SnO2 (space group P42/mnm) with 2.08% of the Sn atoms replaced by Mo (5.7×10²⁰ cm⁻³), periodic charge-neutral doping, pristine r2SCAN lattice constants by r²SCAN (remark: the same calculation in HSE06 missed its lab check; dopant states pin the Fermi level, so the carrier count is an estimate) => change in the electron optical mass on including SOC (rigid bands of the undoped host filled with as many electrons) 0.0 %
bulk InAs (F-43m) in which 3.12% of the indium sites are occupied by silicon (impurity density 5.6×10²⁰ cm⁻³), ordered array of charge-neutral dopants, undoped lattice constants from r2SCAN+rVV10 by r²SCAN (remark: the same calculation in HSE06 missed its lab check) => change in the electron optical mass on including SOC (rigid bands of the undoped host filled with as many electrons) 0.0 %
heavily tellurium-doped silicon (Fd-3m, 3.12% of sites substituted, 1.5×10²¹ cm⁻³), periodic charge-neutral doping, pristine r2SCAN lattice constants by r²SCAN (remark: the same calculation in HSE06 missed its lab check) => change in the electron optical mass on including SOC (rigid bands of the undoped host filled with as many electrons) 0.0 %
GaAs (space group F-43m) doped with Ge to 1.4×10²¹ cm⁻³ (6.25% substitution of Ga), periodic charge-neutral doping, pristine r2SCAN lattice constants by r²SCAN (remark: the same calculation in HSE06 missed its lab check) => change in the electron optical mass on including SOC (rigid bands of the undoped host filled with as many electrons) 0.0 %
ZnO (P63mc) with Ga on 2.08% of the Zn sites (8.8×10²⁰ cm⁻³), periodic array of neutral dopants, at the undoped r2SCAN lattice by r²SCAN (remark: the same calculation in HSE06 missed its lab check) => change in the electron optical mass on including SOC (rigid bands of the undoped host filled with as many electrons) 0.0 %
ZnO (P63mc) at a doping level of 1.2×10²¹ cm⁻³ (2.78% substitution of O by I), periodic charge-neutral doping, pristine r2SCAN lattice constants by r²SCAN (remark: the same calculation in HSE06 missed its lab check) => change in the electron optical mass on including SOC (rigid bands of the undoped host filled with as many electrons) 0.0 %
Sb-substituted Si3Ge (P-4m2, 0.694% of Si atoms replaced, dopant density 2.5×10²⁰ cm⁻³), ordered alloy, periodic array of neutral dopants, site beside 2 Si and 2 Ge, at the undoped r2SCAN lattice, site symmetry mm2 by r²SCAN (remark: the same calculation in HSE06 missed its lab check; another form is close in energy, and other methods may prefer it) => change in the electron optical mass on including SOC (rigid bands of the undoped host filled with as many electrons) 0.0 %
indium-doped silicon (Fd-3m) with a substitutional dopant concentration of 7.7×10²⁰ cm⁻³ (1.56 at.%), periodic charge-neutral doping, pristine r2SCAN lattice constants by r²SCAN (remark: the same calculation in HSE06 missed its lab check) => spin-orbit-induced change in the Drude effective mass of the dopant-free host with the same number of holes in rigid bands 2 %